{"compound": "NbPd14Ag", "space_group": "P4/mmm", "system": "Fe substituting for Pd (site 1 of 5), 1 in 28", "method": "DFT-HSE06", "D(E) averaged from about 0.4 eV below to about 0.4 eV above EF [states/eV per atom]": 0.549, "spin polarization ratio near the Fermi energy [%]": -23.34, "total spin magnetic moment of the cell [μB]": 5.729, "largest on-site spin moment [μB]": 3.913}
{"compound": "PdTe2", "space_group": "P-3m1", "system": "Se substituting for Te, 1 in 36", "method": "r2SCAN+SOC", "D(E) averaged from about 0.4 eV below to about 0.4 eV above EF [states/eV per atom]": 0.478}
{"compound": "Hf2Mo4CN5", "space_group": "C2", "method": "rMS-RPBEl", "D(E) averaged from about 0.4 eV below to about 0.4 eV above EF [states/eV per atom]": 0.357}
{"compound": "RuPtGa2", "space_group": "P4/mmm, no. 123", "method": "DFT (LDA)", "D(E) averaged from about 0.4 eV below to about 0.4 eV above EF [states/eV per atom]": 0.317}
{"compound": "ZrTe", "space_group": "P-6m2", "system": "In substituting for Zr, 1 in 18", "method": "DFT-HSE06", "D(E) averaged from about 0.4 eV below to about 0.4 eV above EF [states/eV per atom]": 0.201}
{"compound": "Al4Zr2C5", "space_group": "R-3m", "method": "LAK", "D(E) averaged from about 0.4 eV below to about 0.4 eV above EF [states/eV per atom]": 0.145}
{"compound": "FeCoNi3", "space_group": "Cm, no. 8", "method": "optB86b-vdW", "D(E) averaged from about 0.4 eV below to about 0.4 eV above EF [states/eV per atom]": 1.097, "spin polarization ratio near the Fermi energy [%]": -60.62, "largest on-site spin moment [μB]": 2.654}
{"compound": "Nb4AlC2As", "space_group": "P-6m2, no. 187", "method": "SG4", "D(E) averaged from about 0.4 eV below to about 0.4 eV above EF [states/eV per atom]": 0.367}
{"compound": "Sc2RhIn8", "space_group": "P4/mmm, no. 123", "method": "DFT-r2SCAN", "D(E) averaged from about 0.4 eV below to about 0.4 eV above EF [states/eV per atom]": 0.367}
{"compound": "Ti2InN MAX phase", "system": "magnesium at the indium position (MgIn), 1 in 8", "method": "r2SCAN+D3(BJ)", "D(E) averaged from about 0.4 eV below to about 0.4 eV above EF [states/eV per atom]": 0.481}
{"compound": "Y4Ag2InGa", "space_group": "R-3m, no. 166", "system": "neutral gallium-on-yttrium antisite defect (GaY) (14-fold site), 32-atom cell", "method": "DFT-r2SCAN", "D(E) averaged from about 0.4 eV below to about 0.4 eV above EF [states/eV per atom]": 0.601}
{"compound": "Ca3Mg2Ag", "space_group": "C2/m, no. 12", "system": "neutral hydrogen in an interstitial position (H_i), 36-atom cell", "method": "DFT-HSE06", "D(E) averaged from about 0.4 eV below to about 0.4 eV above EF [states/eV per atom]": 0.607}
{"compound": "C15 ScIr2", "space_group": "Fd-3m, no. 227", "method": "DFT (LDA)", "D(E) averaged from about 0.4 eV below to about 0.4 eV above EF [states/eV per atom]": 0.804}
{"compound": "Hf2NiSi3", "space_group": "Fmmm, no. 69", "method": "r2SCAN-L", "D(E) averaged from about 0.4 eV below to about 0.4 eV above EF [states/eV per atom]": 0.261}
{"compound": "BaInAs", "space_group": "Pnma, no. 62", "system": "phosphorus at the arsenic position (PAs), 12.5% P", "method": "HISS", "D(E) averaged from about 0.4 eV below to about 0.4 eV above EF [states/eV per atom]": 0.117}
{"compound": "ScMnFeB2", "space_group": "I-4m2, no. 119", "system": "neutral boron vacancy (VB), 25-atom cell", "method": "DFT-HSE06", "D(E) averaged from about 0.4 eV below to about 0.4 eV above EF [states/eV per atom]": 0.301, "spin polarization ratio near the Fermi energy [%]": 11.55, "total spin magnetic moment of the cell [μB]": 20.07, "largest on-site spin moment [μB]": 3.004}
{"compound": "RuCo2Cu2Al5", "space_group": "Amm2, no. 38", "method": "DFT-HSE06", "D(E) averaged from about 0.4 eV below to about 0.4 eV above EF [states/eV per atom]": 0.185, "spin polarization ratio near the Fermi energy [%]": 11.98, "largest on-site spin moment [μB]": 1.603}
{"compound": "CsCo2Se2", "space_group": "I4/mmm, no. 139", "system": "zinc at the cobalt position (ZnCo), 25% Zn", "method": "PBEsol+SOC", "D(E) averaged from about 0.4 eV below to about 0.4 eV above EF [states/eV per atom]": 0.683}
{"compound": "HfSnTe2", "space_group": "P4mm", "method": "r2SCAN+rVV10", "D(E) averaged from about 0.4 eV below to about 0.4 eV above EF [states/eV per atom]": 0.619}
{"compound": "CaIn6Sn", "space_group": "P4/mmm, no. 123", "method": "N12", "remark": "doubtful", "D(E) averaged from about 0.4 eV below to about 0.4 eV above EF [states/eV per atom]": 0.432}
{"compound": "Ti2VMo2", "space_group": "R-3m, no. 166", "method": "DFT-r2SCAN", "D(E) averaged from about 0.4 eV below to about 0.4 eV above EF [states/eV per atom]": 1.157}
{"compound": "Hf4PtSe6Te4", "space_group": "P3m1, no. 156", "system": "phosphorus at the tellurium position (PTe) (site 4 of 4), 25% P", "method": "r2SCAN+D3(BJ)", "D(E) averaged from about 0.4 eV below to about 0.4 eV above EF [states/eV per atom]": 0.251}
{"compound": "CaMg2Ir", "space_group": "Cmcm, no. 63", "system": "indium at the magnesium position (InMg), 1 in 16", "method": "optB88-vdW", "D(E) averaged from about 0.4 eV below to about 0.4 eV above EF [states/eV per atom]": 0.443}
{"compound": "Ti5Ge3", "space_group": "P63/mcm, no. 193", "method": "r2SCAN+SOC", "D(E) averaged from about 0.4 eV below to about 0.4 eV above EF [states/eV per atom]": 0.671}